Computed values

Crystal, Symmetry, System, Method, Remark, Result
4H-silicon carbide, P6_3mc, "Mg–Si defect pair (MgSi–SiC), 4H polytype, charge +1, spin 1/2, on the hexagonal site of Si and the quasi-cubic site of C, about Cs symmetry, nucleus: C with 3 Si at 1.87 to 1.99 Å and 1 Mg at 2.14 Å, 2.33 Å from the atom with the most spin, mean of 2 alike", HSE, this charge is never the stable one, A_iso(¹³C) 38.7 MHz; anisotropic ¹³C HFC A_aniso (A∥ = A_iso + 2A_aniso) 6.95 MHz; spin density integrated over the atom's Voronoi cell 0.073 electrons; s-orbital spin population in the atom's PAW sphere 0.006 electrons; p-projected spin magnetization within the atom's PAW sphere 0.039 electrons
C, Fd-3m, "Au on C's site, charge +1, spin 1, about C3v symmetry, nucleus: C with 4 C at 1.51 to 1.56 Å and 1 Au at 2.52 Å, 2.52 Å from the atom with the most spin, mean of 3 alike", DD-PBE0 on HSE06 geometries, -, A_iso(¹³C) -6.60 MHz; anisotropic ¹³C HFC A_aniso (A∥ = A_iso + 2A_aniso) 0.53 MHz; spin density integrated over the atom's Voronoi cell -0.002 electrons